Calculated properties

Task: estimate the ωB97M-V/SMD//B3LYP-D4 result for F⁻ attack on a Ge(OGeH3)2(OH)-OGeH3 cluster representing GeO2 with Ge–O bond rupture in aqueous medium (3 further explicit waters, etchant at 1 mol/L, associative path) (remark: this method missed its lab check).
Answer: ΔE(TS3, Ge–O cleavage) relative to isolated reactants -4.5 kJ mol⁻¹ and ΔEel(separated reactants → product complex) -59.4 kJ mol⁻¹

Q: What does ωB97M-V/SMD//B3LYP-D4 give for the combined attack of H3PO4(aq) and H3O⁺(aq) that cleaves the Si–N bond in silicon nitride modeled as the cluster Si(OH)F2-NHSiH3 (3 further explicit waters, etchant at 1 mol/L, its parts already together, associative path) (remark: this method missed its lab check; no saddle was found, so a constrained structure stands in for it)?
A: The ΔE(TS3, Si–N cleavage) relative to isolated reactants is -46.3 kJ mol⁻¹.